First-principles data

Task: estimate the PBE result for BSi2Ti6 (space group P-62m, no. 189) (+1.6% equibiaxial strain in (0001), other strain components zero).
Answer: density of states N(E) averaged over approximately E_F ± 0.2 eV 0.657 states/eV per atom, E(ε) − E(0) 8.170 meV per atom and mean in-plane stress (negative in compression) 5.493 GPa

Task: estimate the r2SCAN result for Ga-II (space group I-43d, no. 220) (+1.6% strain applied along the [111] axis).
Answer: density of states N(E) averaged over approximately E_F ± 0.2 eV 0.380 states/eV per atom, E(ε) − E(0) 0.402 meV per atom and uniaxial stress (tension positive) 0.824 GPa

Task: estimate the PBE result for FePd (space group P63/mmc, no. 194) (+2% equibiaxial strain in (0001), other strain components zero).
Answer: density of states N(E) averaged over approximately E_F ± 0.2 eV 0.857 states/eV per atom, average Fermi velocity 3.461 10⁵ m/s, spin polarisation in the vicinity of the Fermi level -66.20 % and maximum local spin moment 3.026 μB
As measured, unstrained FePd (P4/mmm) has an ordered moment of 2.9 μB (for Fe, neutron diffraction).

Task: estimate the r2SCAN result for AlN2Ni6Tl (space group P4/mmm, no. 123) (+2.25% biaxial strain parallel to (001)).
Answer: density of states N(E) averaged over approximately E_F ± 0.2 eV 0.469 states/eV per atom, E(ε) − E(0) 10.15 meV per atom and mean in-plane stress (negative in compression) 6.402 GPa